[B3LYP-D4/C-PCM] third transition state in the aqueous cleavage of the Si-N bond of SiF2-NH in the ring SiF2NH(SiH2NH)3 (a cluster model of silicon nitride) by water (helped by H3PO4), 3 further explicit waters, etchant at 1 mol/L, associative path; at this point: Si-O forms: Si–N(leaving group) distance = 1.867 Å, magnitude of the imaginary wavenumber = 82 1/cm, d(Si–O) of the forming bond = 2.851 Å, angle between the forming bond and the leaving-group bond = 168 °
[B3LYP-D4/C-PCM] first transition structure for solution-phase (water) acid hydrolysis of the Si–N linkage of Si(NH2)2(OH)–NHSiH3, a silicon nitride cluster model, with H3O⁺, 4 further explicit waters, etchant at 1 mol/L, associative path; at this point: Si-O forms: Si–N(leaving group) distance = 1.705 Å, magnitude of the imaginary wavenumber = 139 1/cm, d(Si–O) of the forming bond = 2.388 Å, angle between the forming bond and the leaving-group bond = 84 °
[B3LYP-D4/C-PCM] second transition-state structure of Si-N bond rupture in aqueous Si(NHSiH3)(OH)2-NHSiH3 (Si₃N₄ cluster) by HF2⁻ plus NH4⁺, 3 further explicit waters, etchant at 1 mol/L, its parts already together, associative path; at this point: H transfer: Si–N(leaving group) distance = 1.812 Å, magnitude of the imaginary wavenumber = 895 1/cm
[B3LYP-D4/C-PCM] fourth intermediate in the aqueous cleavage of the Si-N bond of Si(NHSiH3)F2-NHSiH3 (a cluster model of silicon nitride) by HF with HCl, 3 further explicit waters, etchant at 1 mol/L, its parts already together, associative path; at this point: adduct: Si–N(leaving group) distance = 1.933 Å, interatomic distance between Si and O in the new bond = 1.824 Å, angle between the newly formed bond and the leaving-group bond = 88 °
[B3LYP-D4/C-PCM] second transition state in the aqueous cleavage of the Si-N bond of Si(OSiH3)2(NH2)-NHSiH3 (a cluster model of silicon oxynitride) by OH⁻ with N(CH3)4⁺, 3 further explicit waters, etchant at 1 mol/L, its parts already together, associative path; at this point: Si-N breaks and 2 H transfers: Si–N(leaving group) distance = 1.964 Å, magnitude of the imaginary wavenumber = 1053 1/cm
[B3LYP-D4/C-PCM] first TS for cleaving the Si-N bond of a Si(NHSiH3)2(NH2)-NHSiH3 silicon nitride cluster with H3PO4 in the presence of H3O⁺, in aqueous solution, 3 further explicit waters, etchant at 1 mol/L, its parts already together, associative path; at this point: Si-O forms: Si–N(leaving group) distance = 1.705 Å, magnitude of the imaginary wavenumber = 78 1/cm, d(Si–O) of the forming bond = 2.332 Å, angle between the forming bond and the leaving-group bond = 81 °
[B3LYP-D4/C-PCM] transition state 1 of the Si(OH)3-NHSiH3 + OH⁻ reaction in water (Si-N cleavage, silicon nitride cluster model), no further explicit waters, etchant at 1 mol/L, associative path; at this point: Si-O forms: Si–N(leaving group) distance = 1.718 Å, magnitude of the imaginary wavenumber = 188 1/cm, d(Si–O) of the forming bond = 2.445 Å, angle between the forming bond and the leaving-group bond = 87 °
[B3LYP-D4/C-PCM] first intermediate in the aqueous hydrolysis of the Si-N bond of SiF3-N(SiH3)2 (a cluster model of silicon nitride), 6 further explicit waters, in pure water, associative path; at this point: adduct: Si–N(leaving group) distance = 1.739 Å, interatomic distance between Si and O in the new bond = 1.715 Å, angle between the newly formed bond and the leaving-group bond = 123 °